First-principles data

Task: estimate the optB88-vdW//rev-vdW-DF2 result for CH3CCH* → CH3CC* + H* on the Al-terminated NiAl(100) surface (remark: not checked against measurements).
Answer: reaction energy at infinite separation of the adsorbed species 0.41 eV

Q: What does rev-vdW-DF2 give for the reaction cyclo[C(O)CCH2CHCHCHCHCH]* → cyclo[C(O)CCH2CHCHCCHCH]* + H* on Rh(100) (remark: not checked against measurements)?
A: The reaction energy at infinite separation of the adsorbed species is -0.18 eV.

Task: estimate the rev-vdW-DF2 result for the Pt(111) surface step *Pt(acac)2 + *H → *Pt(acac) + *Hacac (Hacac: acetylacetone (enol), acac: acetylacetonate) (remark: this method puts whole depositions too far uphill).
Answer: reaction energy at infinite separation of the adsorbed species 0.18 eV

Q: What does r²SCAN+rVV10//rev-vdW-DF2 give for the surface reaction AlH2Cl_ads → AlH2_ads + Cl_ads on RuAl(110), Al/Ru termination (remark: this method puts whole depositions too far uphill; the slab's lower magnetic state isn't used)?
A: The reaction energy at infinite separation of the adsorbed species is 0.89 eV.

Task: estimate the optB88-vdW//rev-vdW-DF2 result for the reaction HCOOH* → HCOO* + H* on Ru(10-15) precovered with 0.6 p-cymene per nm² (1.69 nm² cell, cymene: p-cymene) (remark: not checked against measurements; an adsorbed state may be short-lived; the search may have missed a lower arrangement of the layer).
Answer: reaction energy at infinite separation of the adsorbed species -1.39 eV

Q: What does rev-vdW-DF2 give for the conversion of adsorbed NH3 and adsorbed oxygen into adsorbed NH2 and adsorbed OH on Ir(100) (remark: not checked against measurements)?
A: The reaction energy at infinite separation of the adsorbed species is -0.37 eV.

Task: estimate the r²SCAN+rVV10//rev-vdW-DF2 result for the AlCl3I* → AlCl2I* + Cl* step on a θ-CuAl2(101) slab with mixed Al/Cu termination (remark: this method puts whole depositions too far uphill).
Answer: reaction energy at infinite separation of the adsorbed species -0.74 eV

Task: estimate the optB88-vdW//rev-vdW-DF2 result for CH3O* → HCHO* + H* on the Al-terminated Ni2Al3(10-11) surface (remark: not checked against measurements).
Answer: reaction energy at infinite separation of the adsorbed species 0.05 eV